DFT results

Task: estimate the r²SCAN result for Sn2TeS3 [C2].
Answer: average bond length from Te to its 2 closest atoms 2.741 Å